According to DD-r²SCAN, Cr on Si's site in beta-Si3N4 in P63/m (net spin 1 μB at charge +1 and 2 μB at charge 0) has a donor level (+/0) above E_v of 0.71 eV and a donor level (+/0) below E_c of 6.24 eV. According to HSE06 hybrid DFT, C on O's site next to interstitial H in monoclinic HfO2 in P21/c (on the O site with 4 Hf neighbours at a mean 2.20 Å, net spin 1 μB at charge 0 and 0 μB at charge -1, in a metastable form at charge 0) (remark: one charge is never the lowest (negative U)) has an acceptor level (0/−) above E_v of 2.59 eV and an acceptor level (0/−) below E_c of 3.13 eV. According to DD-RSH-CAM, a substitutional Ca impurity at the Ge site (Ca_Ge) in zinc-blende Ge0.5Si0.5 in F-43m (remark: not converged with the cell's size; a charge may not be stable) has an acceptor level (0/−) above E_v of 0.35 eV, an acceptor level (0/−) below E_c of 0.66 eV, a double acceptor level (−/2−) above E_v of 0.55 eV and a double acceptor level (−/2−) below E_c of 0.46 eV. At the r²SCAN+rVV10 with spin–orbit coupling level, H_ad–Cr_Mo complex, free-standing 2H-phase MoS2 single layer (remark: such values missed their lab check) shows a donor level (+/0) above E_v of 0.27 eV, a donor level (+/0) below E_c of 1.46 eV, a CTL (+1/0) w.r.t. vacuum of -5.85 eV, an acceptor level (0/−) above E_v of 1.60 eV, an acceptor level (0/−) below E_c of 0.13 eV and a CTL (0/-1) w.r.t. vacuum of -4.52 eV. At the DD-r²SCAN level, a defect pair of N on a lattice site and O on a lattice site (N_C–O_C) in cubic diamond (C) (charge-state-specific ground-state geometry) shows a donor level (+/0) above E_v of 2.44 eV, a dε(+1/0)/dP, referenced to the VBM of 11 meV/GPa and a d(E_C − E_T)/dp, +1/0 level of -6 meV/GPa. At the DD-RSH-CAM level, a substitutional S impurity at the Sb site (S_Sb) in zinc-blende GaSb (remark: an unsure finite-size correction; not converged with the cell's size; spin-orbit coupling matters here, and is left out; this method missed its lab check) shows a donor level (+/0) above E_v of 0.77 eV and a donor level (+/0) below E_c of 0.24 eV. In experiments on GaSb (F-43m), the defect level below the conduction band is 75 meV, or 0.075 eV (for S, donor, below the zone-centre conduction edge; state associated with X minima, hydrostatic pressure electrical measurements). According to DD-r²SCAN, a substitutional Rh impurity at the Zn site (Rh_Zn) in zincite (ZnO) (total magnetization (μB): 1 for q = +2, 2 for q = +1) has a double donor level (2+/+) above E_v of 1.03 eV and a double donor level (2+/+) below E_c of 2.32 eV. According to DD-RSH-CAM, a substitutional Ag impurity at the Si site (Ag_Si) in Si2ON2 in Cmc21 (remark: less sure for a partly filled d or f shell; an unsure finite-size correction; the carriers may be the host's own; a charge may not be stable; the host's gap may be too wide) has a transition level (3−/5−) above E_v of 7.68 eV and a transition level (3−/5−) below E_c of 0.43 eV. According to r²SCAN with HSE06 band edges, a substitutional Ag impurity at the Pb site (Ag_Pb) in PbZrO3 in Pbam (4h site, CN = 8 (O), d_avg = 2.73 Å) (remark: less sure for a partly filled d or f shell; a charge may not be stable; the host's gap is unsure; this method missed its lab check) has a transition level (−/3−) above E_v of 3.58 eV and a transition level (−/3−) below E_c of 0.27 eV. According to r2SCAN meta-GGA, N on O's site in beta-Ga2O3 in C2/m (on the O site with 3 Ga neighbours at a mean 1.91 Å, net spin 1 μB at charge +2 and 0 μB at charge +1, in a metastable form at charge +1) (remark: this method missed its lab check) has a double donor level (2+/+) above E_v of 1.21 eV and a double donor level (2+/+) below E_c of 1.81 eV. At the HSE06 hybrid DFT level, Co on Ga's site in InGaZnO4 in P2/m (with its cations ordered, in its lowest form at each charge) (remark: not checked against measurements) shows an acceptor level (0/−) above E_v of 2.10 eV, a dε(0/-1)/dP, referenced to the VBM of 12 meV/GPa and a d(E_C − E_T)/dp, 0/-1 level of 12 meV/GPa. At the DD-RSH-CAM level, a substitutional N impurity at the O site (N_O) in ordered PbZr0.5Ti0.5O3 in R3m (occupying Wyckoff position 9b, surrounded by 1 zirconium, 1 titanium and 1 lead atoms at 2.19 Å on average) (remark: an unsure finite-size correction; this method missed its lab check) shows a transition level (5+/4+) above E_v of 1.20 eV and a transition level (5+/4+) below E_c of 3.19 eV. At the HISS level, Y on Hf's site in HfZrO4 in Pc (net spin 1 μB at charge 0 and 0 μB at charge -1) (remark: the same atoms are lower as another defect; the host itself traps this carrier about as well; this method missed its lab check) shows an acceptor level (0/−) above E_v of 1.07 eV and an acceptor level (0/−) below E_c of 5.42 eV. At the dielectric-dependent range-separated hybrid r²SCAN level, an adatom of Se on free-standing puckered monolayer SnSe (remark: one charge is never the lowest in HSE06 (negative U); such values missed their lab check) shows a double donor level (2+/+) above E_v of 0.21 eV, a double donor level (2+/+) below E_c of 1.98 eV, a CTL (+2/+1) w.r.t. vacuum of -4.87 eV, a donor level (+/0) above E_v of 0.04 eV, a donor level (+/0) below E_c of 2.15 eV and a CTL (+1/0) w.r.t. vacuum of -5.04 eV. According to r2SCAN meta-GGA, Au on In's site in bixbyite In2O3 in Ia-3 (in its lowest form at each charge) (remark: its two charges lie on unlike sites or axes; not checked against measurements) has a transition level (2+/0) above E_v of 0.81 eV, a dε(+2/0)/dP, referenced to the VBM of 13 meV/GPa and a d(E_C − E_T)/dp, +2/0 level of 21 meV/GPa. According to DD-r²SCAN, a substitutional Cr impurity at the Zr site (Cr_Zr) in m-ZrO2 (charge-state-specific ground-state geometry) (remark: not checked against measurements) has an acceptor level (0/−) above E_v of 1.69 eV, a dε(0/-1)/dP, referenced to the VBM of 12 meV/GPa and a d(E_C − E_T)/dp, 0/-1 level of -10 meV/GPa. At the HSE06 hybrid DFT level, O on S's site in free-standing monolayer 1T-SnS2 (remark: the defect holds the carrier little better than the perfect sheet does; such values missed their lab check) shows a transition level (2+/0) above E_v of 0.01 eV, a transition level (2+/0) below E_c of 2.51 eV and a CTL (+2/0) w.r.t. vacuum of -7.43 eV. According to r²SCAN with HSE06 band edges, a substitutional Pt impurity at the Ta site (Pt_Ta) in B-Ta2O5 in C2/c (remark: spin-orbit coupling matters here, and is left out; less sure for a partly filled d or f shell; a charge may not be stable; the host's gap is unsure) has a triple acceptor level (2−/3−) above E_v of 3.84 eV and a triple acceptor level (2−/3−) below E_c of 0.90 eV. According to HSE06 on r²SCAN geometries, an interstitial Ru atom in a-SiC:H with 42% H (mean of per-cell minimum-energy sites) (remark: not checked against measurements; the glass is a bond-switching model) has a double donor level (2+/+) above E_v of 0.33 eV, a donor level (+/0) above E_v of 0.42 eV and an acceptor level (0/−) above E_v of 2.62 eV. According to rev-vdW-DF2, free-standing hexagonal BN monolayer with one B atom replaced by Cu (remark: such values missed their lab check) has an acceptor level (0/−) above E_v of 2.34 eV and a CTL (0/-1) w.r.t. vacuum of -3.63 eV. At the r2SCAN meta-GGA level, a substitutional Si impurity at the N site (Si_N) in wurtzite GaN in P63mc (spin state with total moment 1 μB for defect charge +2 and 2 μB for defect charge +1, metastable form of the defect at charge +2) (remark: one charge is never the lowest (negative U); the same atoms are lower as another defect; this method missed its lab check) shows a double donor level (2+/+) above E_v of 0.05 eV and a double donor level (2+/+) below E_c of 2.32 eV. As measured, GaN (P63mc) has a defect level below the conduction band of 0.029 eV (for Si, donor, from zero-field 1s-2p transition energy taken as 3/4 of binding energy, magneto-optical 1s-2p+ absorption). At the r²SCAN+rVV10 with HSE06 band edges + a hydrogenic model with r²SCAN's band mass level, Hf on Bi's site in BiSbTe3 in P2/m (an ordered alloy) (remark: an unsure finite-size correction; spin-orbit coupling matters here, and is left out; less sure for a partly filled d or f shell; this method missed its lab check) shows a donor level (+/0) above E_v of 0.60 eV and a donor level (+/0) below E_c of 0.00 eV. At the G₀W₀@r²SCAN + r²SCAN relaxation energies level, a substitutional Zn impurity at the Al site (Zn_Al) in Al7BN8 in Cm (atomically ordered alloy, substitution at the 4b Wyckoff site, 4 neighbouring N atoms, average site–N distance 1.90 Å) (remark: a charge may not be stable; the host's gap may be too narrow; not converged with the cell's size; not checked against measurements) shows a triple donor level (3+/2+) above E_v of 0.25 eV. According to G₀W₀@r²SCAN + r²SCAN relaxation energies, a substitutional Si impurity at the O site (Si_O) in rutile SnO2 (remark: an unsure finite-size correction; the host's gap may be too narrow; the carriers probably lie mostly on the host's atoms; not converged with the cell's size; not checked against measurements) has a transition level (6+/4+) above E_v of 1.41 eV.